First-principles data

crystal, space group, theory, result
lithium tungstate, "R-3, No. 148", r²SCAN + SOC, spin-orbit-induced spin splitting in the valence band 0.00 meV; valence-band spin-splitting coefficient α 0.00 eV Å; conduction band spin-splitting energy 0.00 meV; spin-splitting coefficient α for conduction electrons 0.00 eV Å
CaFe2NpO6 (calcium iron neptunium oxide), "P1, No. 1", r²SCAN+U, onset of opposite-spin states below the top of the valence band 0.04 eV; spin splitting between the conduction band edges 0.24 eV